Computed values

zinc-blende ZnS (F-43m), S on Zn's site, charge +2, atom: S with 3 S at 1.99 to 2.45 Å, part of the defect / HSE06 ΔSCF on r²SCAN geometries (remark: such values missed their lab check, which had only other elements) / ΔBE(S 2p) vs. defect-free bulk 2.45 eV